First-principles data

| Compound | Space group | Case | Functional | Heat of formation [eV/atom] |
|---|---|---|---|---|
| NiPd2Te2 | C2 | - | r²SCAN | -0.30 |
| Cu4S3 | P63/m | - | GGA-PBEsol | -0.18 |
| Al2Mg2LiPTe4 | C2221 | - | r²SCAN | -0.83 |
| Rh2TiGa | C2/m | - | r²SCAN | -0.88 |
| Ga2CdSe4 | C2221 | - | r²SCAN+rVV10 | -0.68 |
| Pd3NaP6 | C2/c | - | GGA-PBEsol | -0.49 |
| ReTa2RhBi12O28 | P1 | - | HSE | -1.44 |
| In2Co | Fddd | - | r²SCAN | 0.04 |
| Ta2Cs3As4O12Cl | P21/m | - | r²SCAN0 | -2.12 |
| CsPa3O2N4 | P-3m1 | - | r²SCAN+rVV10 | -2.36 |
| Na12Ce7O21 | P1 | - | r²SCAN | -2.64 |
| LiAlPO4F | P-1 | - | r²SCAN | -2.97 |
| Bi4Hg3 | R-3m | - | r²SCAN+D4 | 0.03 |
| Hf2ScSrN4 | R-3m | - | r²SCAN | -1.86 |
| Al9Ir2Ba | P6/mmm | no spin | r²SCAN | -0.62 |
| GaLi2BS4 | Pc | - | HSE | -1.01 |